formula & case & theory & remark & vacuum level relative to the Fermi level [eV] & work-function difference, modified minus unmodified surface [eV] \\
\hline
initially bare Ir(100), after adsorbing 10.2 Cl per nm² & 1.18 nm² cell & RPBE//r²SCAN+rVV10 & r2SCAN+rVV10 missed its lab check on level shifts & 5.47 & 0.07 \\